| Formula | Space group | System | Theory | G/A (ballistic) across (0001) [×10¹⁵ S/m²] | G/A (ballistic) across (10-10) [×10¹⁵ S/m²] | G/A (ballistic) across (11-20) [×10¹⁵ S/m²] | G/A (ballistic) across (10-11) [×10¹⁵ S/m²] |
|---|---|---|---|---|---|---|---|
| Rh6Sn5B2 | P-62m | r2SCAN structure | LAK | 0.355 | 0.292 | 0.299 | 0.320 |